First-principles data

Within PET-OMat-S (machine-learned potential), Mg2Zn3STe4 (space group R3m) is found to have a lowest optical-branch frequency at the BZ center (negative for an imaginary mode) of 25.11 1/cm.
Within PET-MAD-S 1.6 (machine-learned potential), MgScB4 (space group Pmma) ((2+2) SL) is found to have an isotropic shear modulus μ (Hill approximation) of 135.5 GPa, an aggregate Young's modulus Y (VRH) of 309.2 GPa, a VRH Poisson's ratio of 0.141, a longitudinal wave speed cL in a polycrystal of 10.06 km/s, an aggregate shear-wave velocity VS of 6.506 km/s and an elastic Debye temperature θD of 995.8 K.